N₁ on the siloxane-bridged α-quartz SiO2(0001) surface by r2SCAN+rVV10 => distance to the nearest O atom (at the easiest hop's saddle) 3.04 Å, height above the clean surface's outermost atom (at the easiest hop's saddle) 2.73 Å, Bader charge (at the easiest hop's saddle) 0.00 e, magnitude of its Hirshfeld spin moment (at the easiest hop's saddle) 2.95 μB
inward diffusion of B at the ferromagnetic Ni(100) surface, B at 1.8 at./nm², from its strongest binding site on the surface to its strongest within 2.15 Å below it by r2SCAN+rVV10 on rescaled rev-vdW-DF2 geometries (remark: not checked against measurements) => overall barrier (without zero-point energy) 1.01 eV
cobalt interstitial in amorphous ZnSnO3, +2 charge state, average over supercells by DD-PBE0 on r2SCAN geometries (remark: not checked against measurements; a learned potential made the glass; charge or spin leaves the guest in some cells; an electronic state is unsure) => barrier to migrate 10 Å from its lowest site 1.79 eV
a-InZnO (In:Zn = 2:1), O atom (bonded to 1 In and 2 Zn; 3.69 Å from the defect) at an O vacancy (charge +2; the missing O was bonded to 3 In; nearest metals In at 2.3 Å, In at 2.7 Å, In at 2.8 Å, Zn at 2.9 Å and Zn at 3.0 Å) by LAK on r2SCAN geometries (remark: such values missed their lab check; a learned potential made the glass; includes a lasting rearrangement of the glass) => quadrupole coupling C_Q of ¹⁷O -2.30 MHz
gaseous ZnCl(OAc), name: (acetato)chlorozinc by binary-encounter-Bethe (BEB) theory on G0W0 levels//ωB97X-D3(BJ) (remark: this method missed its lab check) => peak total electron-impact ionization cross section 13.2 Å²
H-passivated InN(0001), except at the reaction site, reaction AlCH3(g) + NH2* → NH(AlH(CH3))* (insertion in a surface bond) at a surface In atom, θ_H = 0.75 ML, neighbouring In site occupied by H, cell area 1.30 nm² by rev-vdW-DF2//r2SCAN+rVV10 (remark: not checked against measurements; its electronic state is in doubt; the path was followed in a higher electronic state; the surface has already gained unpaired spins; the surface rearranged as it relaxed) => adsorption energy before reaction (negative if bound) -3.48 eV
amorphous Ga2O3, O atom (bonded to 4 Ga; 3.63 Å from the defect) at an O vacancy (charge 0; the missing O was bonded to 3 Ga; nearest metals Ga at 1.7 Å, Ga at 1.7 Å, Ga at 2.1 Å, Ga at 3.1 Å and Ga at 3.2 Å) by HSE06 on r2SCAN geometries (remark: such values missed their lab check; a learned potential made the glass; the sign means little, as η is near 1) => quadrupole coupling C_Q of ¹⁷O -2.38 MHz
V_O with added H near the a-HfO2/a-SiO2 interface, 5.5 Å from interface 1 on the amorphous HfO2 side by r²SCAN (remark: one site in one model; a metastable level in HSE06; the passivant doesn't stay bonded at the defect; the same calculation in HSE06 missed its lab check) => transition level above valence band of amorphous HfO2 (+3/+2) 3.18 eV, transition level above valence band of amorphous HfO2 (+2/+1) 1.05 eV
F-covered monoclinic HfO2(-111), 18.3 F atoms/nm², ligand transfer F* + PCl3 → Cl* + PFCl2, which hands Cl to a top Hf atom (originally bonded to 5 F and 3 O), 1.31 nm² supercell by RPBE//r2SCAN+rVV10 (remark: r2SCAN+rVV10 missed its lab check on barriers; a lower path may exist; the starting site has a lower form; the surface is metastable, as it has a lower form) => activation barrier (from the adsorbed state) 1.40 eV, transition-state energy (relative to the separated reactants) 2.01 eV, reverse barrier (from the adsorbed products) 0.49 eV
Si-H bond breaking by aqueous NH2O⁻ etchant on silicon (SiH2(SiH3)-H cluster model), 3 additional explicit water molecules, 1 M etchant, associative mechanism by PBE0-D3(BJ)/SMD//B3LYP-D4 (remark: this method missed its lab check) => Gibbs energy of the reactant complex relative to the separated reactants (25 °C) 23.9 kJ/mol, Gibbs energy of the first transition state relative to the separated reactants (Si-O forms, 25 °C) 32.5 kJ/mol, Gibbs energy of the intermediate relative to the separated reactants (adduct, 25 °C) 10.5 kJ/mol, Gibbs energy of the second transition state relative to the separated reactants (Si-H breaks and H transfer, 25 °C) 65.4 kJ/mol, Gibbs energy of the product complex relative to the separated reactants (25 °C) -42.8 kJ/mol
reactant complex of the gas-phase protolysis Hf(N(CH3)2)3Cp + N2H4 → Hf(N(CH3)2)3(NH2NH) + CpH, spin singlet by PBE0-D3(BJ)//ωB97X-D3(BJ) (remark: not checked against measurements) => enthalpy at 298 K relative to the separated reactants -35.8 kJ/mol
loss of F from Al(CH3CH(CH2)CH3)F* forming Al(CH3CH(CH2)CH3)* and F* over Ni2Al3(10-11) (Al-terminated) by optB88-vdW//rev-vdW-DF2 (remark: this method puts whole depositions too far uphill) => reaction energy (each species adsorbed separately) -0.31 eV
ZnInGaO4 [R3m], interstitial F, ordered model, charge -1, no free-carrier scattering, 1e20 defects/cm³ by r2SCAN + T-matrix and Boltzmann transport (remark: this method missed its lab check on dopants that give free carriers; the defect's scattering is probably a little low; the real, disordered material conducts heat much less well) => mean phonon-defect scattering rate (1.5 THz) 3.0 ns⁻¹, mean phonon-defect scattering rate (2 THz) 17 ns⁻¹
BH2N(C(CH3)(NCH3))(CH3)* → Me-amd* + BH2* on the Cu(111) surface, Me-amd: N,N'-dimethylacetamidinate by harmonic transition-state theory on RPBE//rev-vdW-DF2 => log10 of the reaction probability per collision from the gas (300 °C) -18.5
wurtzite GaN [P63mc], Si_{Ga}-V_{Ga} complex, spin magnetic moments of 1 and 2 μB in charge states +1 and 0, respectively by DD-r2SCAN (remark: the spin is unsure; may be a broken-symmetry spin state) => transition level above valence band (+1/0) 1.26 eV, transition level below conduction band (+1/0) 2.43 eV
gas-phase conversion of ZrCl4 to Zr(CH3CH2O)Cl3 via protonolysis by CH3CH2OH with release of HCl by CCSD(T)//ωB97X-D3(BJ) (remark: the same calculation in ωB97M-V missed its lab check on activation energies; its basis overbinds saddles with such heavy atoms, so the barrier is probably too low) => activation enthalpy at 298 K (from separated reactants, singlet path) -7.4 kJ/mol